Computed values

compound & case & functional & remark & result \\
\hline
electron-induced ion-pair dissociation of gaseous Ni(CO)(PF3) into CO⁺ and Ni(PF3)⁻ & - & r²SCAN-D4//ωB97X-D3(BJ) & not checked against measurements & reaction threshold energy from thermochemistry at 0 K 15.08 eV \\
AlH3(NMe3) adsorbed on bare Mo(110) & intact molecule, surface coverage 0.89 nm^-2 & r²SCAN+rVV10 & at best metastable, as a reacted form is lower in r2SCAN+rVV10 & net QTAIM charge of the adsorbate 0.00 e; ΔWF on adsorption -1.93 eV \\
Al-doped polar orthorhombic Hf0.5Zr0.5O2 (Pca2₁) with Al on 6.25% of cation sites and charge-compensating vacancies on 1.56% of O sites & (001) film, -3% biaxial strain, Hf15Zr15Al2O63 SQS cell, single domain, axis 1 = long axis, axis 3 ∥ P (fluorite reference) & PBEsol & not checked against measurements & elastic modulus C11 428 GPa; elastic modulus C22 399 GPa; elastic modulus C33 430 GPa; elastic modulus C23 162 GPa; elastic modulus C13 135 GPa; elastic modulus C12 207 GPa \\
hydroxylated α-cristobalite SiO2(101) (single silanols, 4.9 OH/nm²) & gain peak (mostly the O-H stretch of OH bonded to Si) in the infrared difference spectrum (after less before, reacting groups only, field normal to the surface, 20 cm-1 line width) of the step O-H* + SiH3(NiPr2) → O-SiH3* + HNiPr2, lateral cell size 1.6 nm² & r²SCAN+rVV10 & such values missed their lab check in r2SCAN+rVV10; the product may have lower forms & vibrational frequency in the harmonic approximation 3806 cm^-1 \\